Calculated properties

When a neutral native selenium interstitial (Se_i) in Y6GeP2Se3 (P-1) (supercell of 36 atoms) is calculated with HSE06 hybrid DFT, the electronic density of states near the Fermi level (within about 0.4 eV) is 0.243 states/eV per atom.

When Zr5Ge3 (P63/mcm) is calculated with HSE06 hybrid DFT, the electronic density of states near the Fermi level (within about 0.4 eV) is 0.380 states/eV per atom.